Calculated properties

With r2SCAN+D3(BJ), we obtain for Rh₂BaF₁₂ (space group P1̄) a lattice parameter a of 4.872 Å, a lattice parameter b of 4.933 Å and a cell length c of 8.817 Å.
With r2SCAN+D3(BJ), we obtain for a neutral missing Se atom (V_Se) (site 1 of 5) in ordered Ga₀.₈₇₅Al₀.₁₂₅Se₀.₆₂₅S₀.₃₇₅ (space group P3m1) (48-atom cell, from the pure elements) an E_form of 3.6 eV.
Calculations on W₄CrNb₅ (space group Cm) with HSE06 yield a density of states within about 0.4 eV of the Fermi energy of 0.599 states/eV per atom.
Calculations on CoAuK₂O₄ (space group Pm) with HSE06 yield a calculated largest energy gap near the Fermi level of 3.631 eV, a calculated energy of the lowest unoccupied state relative to the highest occupied state of 3.631 eV and a largest local spin magnetic moment μ_spin of 1.744 Bohr magnetons.